Simulation summary

Zr4SiTe5 (C2/m)
functional: r2SCAN+rVV10
volume: 27.1 Å³ per atom

Ti3NiGa2 intermetallic (P4/mmm)
functional: r²SCAN
volume: 14.8 Å³ per atom

Sc3Rh4Si4 (scandium rhodium silicide) (Immm)
functional: r²SCAN
volume: 15.5 Å³ per atom

LaPt2Si2 (lanthanum platinum silicide) (P4/nmm)
functional: r²SCAN
volume: 18.3 Å³ per atom

Sc8HfZr2 intermetallic (C2/m)
functional: r²SCAN
volume: 24.3 Å³ per atom

ScHfFe2Al4 intermetallic (Pm)
functional: r²SCAN
volume: 16.1 Å³ per atom

LaAgAl intermetallic (C2/m)
functional: r²SCAN
volume: 24.4 Å³ per atom

YbNi4Tl intermetallic (F-43m)
functional: r²SCAN
volume: 14.2 Å³ per atom